Calculated properties

rev-vdW-DF2 predicts that AlPdBaSi₂ (I4mm) has a D(E) averaged from about 0.2 eV below to about 0.2 eV above E_F of 0.335 states/eV per atom.

mBEEF gives Al₂CaC₂ (P3̄m1) a hole effective mass (harmonic mean over directions) of 0.485 m_0.

CHGNet 0.3.0 (machine-learned potential) gives SnMoW (I4/mmm) ((001) in-plane biaxial strain of +1%) (remark: without LO-TO splitting) a highest-frequency Γ mode without LO–TO splitting of 176 cm-1.

PET-MAD-S 1.6 (machine-learned potential) gives Mg3Hg2ZnSe6 (P3m1) an atomic volume of 26.9 Å3/atom.